compound	symmetry	theory	result
CaSO4	Pmn21	DFT (r2SCAN)	EFG V$_{zz}$ (Ca) 2.99 ×10²¹ V/m²; Ca quadrupolar asymmetry parameter η$_{Q}$ 0.06; Ca quadrupolar coupling constant C$_{Q}$ (absolute value) 2.95 MHz; frequency of the uppermost Ca NQR line 0.632 MHz; EFG V$_{zz}$ (S) -0.50 ×10²¹ V/m²; S quadrupolar asymmetry parameter η$_{Q}$ 0.65
KS$_{3}$TlZr	P2$_{1}$/m, no. 11	r2SCAN+rVV10	EFG V$_{zz}$ (K) 1.51 ×10²¹ V/m²; K quadrupolar asymmetry parameter η$_{Q}$ 0.87; K quadrupolar coupling constant C$_{Q}$ (absolute value) 2.20 MHz; frequency of the uppermost K NQR line 1.23 MHz; EFG V$_{zz}$ (Tl) -11.1 ×10²¹ V/m²; Tl quadrupolar asymmetry parameter η$_{Q}$ 0.34
Ba2TeSe	R-3m	r2SCAN+rVV10	EFG V$_{zz}$ (Se) -1.25 ×10²¹ V/m²; Se quadrupolar asymmetry parameter η$_{Q}$ 0.00
LaPd$_{2}$	P6/mmm, no. 191	DFT (r2SCAN)	EFG V$_{zz}$ (La) -0.47 ×10²¹ V/m²; La quadrupolar asymmetry parameter η$_{Q}$ 0.00; La quadrupolar coupling constant C$_{Q}$ (absolute value) 2.35 MHz; frequency of the uppermost La NQR line 0.503 MHz; EFG V$_{zz}$ (Pd) 8.17 ×10²¹ V/m²; Pd quadrupolar asymmetry parameter η$_{Q}$ 0.00
Ni(NO3)2·6H2O	P-1	r2SCAN+U+rVV10	EFG V$_{zz}$ (Ni) 1.63 ×10²¹ V/m²; Ni quadrupolar asymmetry parameter η$_{Q}$ 0.26; Ni quadrupolar coupling constant C$_{Q}$ (absolute value) 6.40 MHz; frequency of the uppermost Ni NQR line 3.24 MHz
C$_{22}$H$_{28}$Cd$_{2}$Cl$_{2}$N$_{4}$O$_{6}$	P$\bar{1}$, no. 2	r2SCAN+rVV10	EFG V$_{zz}$ (Cd) -8.10 ×10²¹ V/m²; Cd quadrupolar asymmetry parameter η$_{Q}$ 0.80; EFG V$_{zz}$ (Cl) -7.39 ×10²¹ V/m²; Cl quadrupolar asymmetry parameter η$_{Q}$ 0.26; Cl quadrupolar coupling constant C$_{Q}$ (absolute value) 14.6 MHz; frequency of the uppermost Cl NQR line 7.38 MHz
ordered W$_{0.75}$Mo$_{0.25}$Fe$_{2}$	P3m1, no. 156	DFT (r2SCAN)	EFG V$_{zz}$ (Mo) -0.83 ×10²¹ V/m²; Mo quadrupolar asymmetry parameter η$_{Q}$ 0.00; Mo quadrupolar coupling constant C$_{Q}$ (absolute value) 0.439 MHz; frequency of the uppermost Mo NQR line 0.132 MHz
ordered In$_{0.25}$Ga$_{0.5}$Al$_{0.25}$	Pmmm, no. 47	DFT (r2SCAN)	EFG V$_{zz}$ (In) -7.05 ×10²¹ V/m²; In quadrupolar asymmetry parameter η$_{Q}$ 0.38; In quadrupolar coupling constant C$_{Q}$ (absolute value) 132 MHz; frequency of the uppermost In NQR line 21.7 MHz; EFG V$_{zz}$ (Ga) -1.67 ×10²¹ V/m²; Ga quadrupolar asymmetry parameter η$_{Q}$ 0.55
GaInS$_{2}$Te$_{2}$Zn	C2, no. 5	r2SCAN+rVV10	EFG V$_{zz}$ (Zn) -1.70 ×10²¹ V/m²; Zn quadrupolar asymmetry parameter η$_{Q}$ 0.76; Zn quadrupolar coupling constant C$_{Q}$ (absolute value) 5.01 MHz; frequency of the uppermost Zn NQR line 1.38 MHz; EFG V$_{zz}$ (In) -4.27 ×10²¹ V/m²; In quadrupolar asymmetry parameter η$_{Q}$ 0.06
FePd$_{3}$Pt$_{2}$	Cmmm, no. 65	DFT (r2SCAN)	EFG V$_{zz}$ (Fe) 2.10 ×10²¹ V/m²; Fe quadrupolar asymmetry parameter η$_{Q}$ 0.97
F$_{8}$Sn$_{2}$W	C2/m, no. 12	r2SCAN+U+rVV10	EFG V$_{zz}$ (Sn) -23.1 ×10²¹ V/m²; Sn quadrupolar asymmetry parameter η$_{Q}$ 0.10; EFG V$_{zz}$ (W) -29.7 ×10²¹ V/m²; W quadrupolar asymmetry parameter η$_{Q}$ 0.34
Pd$_{3}$Se$_{2}$	C2/c, no. 15	DFT (r2SCAN)	EFG V$_{zz}$ (Se) -5.19 ×10²¹ V/m²; Se quadrupolar asymmetry parameter η$_{Q}$ 0.76
GaIr$_{2}$Zn$_{6}$	C2/m, no. 12	DFT (r2SCAN)	EFG V$_{zz}$ (Ga) 13.1 ×10²¹ V/m²; Ga quadrupolar asymmetry parameter η$_{Q}$ 0.40; Ga quadrupolar coupling constant C$_{Q}$ (absolute value) 54.1 MHz; frequency of the uppermost Ga NQR line 27.7 MHz
C$_{2}$GeTa$_{4}$Zn	P$\bar{6}$m2, no. 187	DFT (r2SCAN)	EFG V$_{zz}$ (Zn) -8.55 ×10²¹ V/m²; Zn quadrupolar asymmetry parameter η$_{Q}$ 0.00; Zn quadrupolar coupling constant C$_{Q}$ (absolute value) 25.2 MHz; frequency of the uppermost Zn NQR line 7.57 MHz; EFG V$_{zz}$ (Ge) -11.4 ×10²¹ V/m²; Ge quadrupolar asymmetry parameter η$_{Q}$ 0.00
Fe$_{3}$Sn	I4/mmm, no. 139	DFT (r2SCAN)	EFG V$_{zz}$ (Sn) 0.70 ×10²¹ V/m²; Sn quadrupolar asymmetry parameter η$_{Q}$ 0.00
A-site-ordered perovskite Cu$_{3}$HoMn$_{4}$O$_{12}$	-	r2SCAN+U	EFG V$_{zz}$ (Ho) 0.00 ×10²¹ V/m²; EFG V$_{zz}$ (Cu) -9.15 ×10²¹ V/m²; Cu quadrupolar asymmetry parameter η$_{Q}$ 0.30; Cu quadrupolar coupling constant C$_{Q}$ (absolute value) 48.7 MHz; frequency of the uppermost Cu NQR line 24.7 MHz; EFG V$_{zz}$ (Mn) -1.34 ×10²¹ V/m²